DFT results

Compound  Space group  Theory  Energy of mixing from Na2LaYS4 and Na2LaYTe4 in the P2/m structure [meV/atom]
Na2LaYTeS3  Pm  r2SCAN  42.20